DFT results

When a surface Si atom (bonded to 4 O, and to O of the adsorbate; 1.5 Å below the adsorbate-free surface's top heavy atom) beside intact adsorbed HCOOH on dried amorphous SiO<sub>2</sub> substrate with exposed, strained silicon sites and 1.4 × 10¹⁴ free OH groups per cm² (coverage 0.69 × 10¹⁴ cm⁻²) is calculated with r2SCAN+rVV10 (remark: one small patch, and a learned potential made the glass; the surface is metastable, as it has a lower form; at best metastable, as a reacted form is lower), the distance from Si to its nearest bonded O neighbour is 1.69 Å, the maximum Si–O bond length is 1.74 Å and the surface–adsorbate Si–O bond length is 1.87 Å.